tetragonal Nb$_{3}$Zr$_{2}$C$_{2}$N$_{3}$ (I4mm), +3% biaxial strain in the (100) plane, other dimensions held by PET-MAD-S 1.6 (machine-learned potential) → elastic strain energy 34.00 meV/atom, mean biaxial stress (tension positive) 14.87 GPa
triclinic ordered Ge$_{0.5}$Sn$_{0.5}$Si$_{2}$N$_{4}$ (P1), +2.4% uniaxial strain along [100], other dimensions held by GFN1-xTB (tight binding) → elastic strain energy 5.758 meV/atom, uniaxial stress (tension positive) 6.784 GPa